According to PBE, orthorhombic Pt-Cu compound PtCu$_2$(010) (Immm) (film 9.2 angstroms in thickness) has a surface energy of 1.6 J/m².
According to PBE, monoclinic HZO(010) (Pc) (film 15.9 angstroms in thickness) has a surface energy of 1.2 J/m².
According to MACE-MPA-0 (machine-learned potential), the (101) surface of Bi2O2Te (I4/mmm) (7.7 Å film) has a surface energy of 0.4 J/m².
At the PET-MAD-S 1.6+D3(BJ) (machine-learned potential) level, hexagonal Mo-Sn compound MoSn$_2$(0001) (P6$_2$22) (film 12.3 angstroms in thickness) shows a surface energy of 1.4 J/m².
According to PET-OMAD-S (machine-learned potential), monoclinic TiTaGe$_2$Si$_2$(100) (C2) (film 4.3 angstroms in thickness) has a surface energy of 1.6 J/m².
At the PBEsol level, tetragonal Ta-Nb-Ru compound TaNbRu$_2$(110) (P4/mmm) (film 4.3 angstroms in thickness) (remark: doubtful: it includes the strain energy of another functional's geometry) shows a surface energy of 2.7 J/m².
According to rev-vdW-DF2, the (110) face of tetragonal TaNbC$_2$ (tantalum niobium carbide) (P4/mmm) (film 6.7 angstroms in thickness) (remark: doubtful: it includes the strain energy of another functional's geometry) has a surface energy of 1.9 J/m².
According to r2SCAN, the (11-20) surface of LiVO2 (R-3m) (8.3 Å film) (remark: doubtful: it includes the strain energy of another functional's geometry) has a surface energy of 1.2 J/m².
At the LDA level, orthorhombic InAl$_4$P$_3$As$_2$(100) (Imm2) (film 8.0 angstroms in thickness) (remark: doubtful: it includes the strain energy of another functional's geometry) shows a surface energy of 0.9 J/m².
At the LDA level, rhombohedral Ga$_3$AlPAs$_3$(11$\bar{2}$0) (R3m) (film 7.9 angstroms in thickness) (remark: doubtful: it includes the strain energy of another functional's geometry) shows a surface energy of 0.9 J/m².
At the PET-OMat-S (machine-learned potential) level, the (100) face of orthorhombic FeCoB$_2$ (iron cobalt boride) (Pmn2$_1$) (film 6.0 angstroms in thickness) shows a surface energy of 3.0 J/m².
According to r2SCAN, monoclinic Mg$_2$Ge$_3$O$_8$(100) (C2/m) (film 9.7 angstroms in thickness) has a surface energy of 0.9 J/m².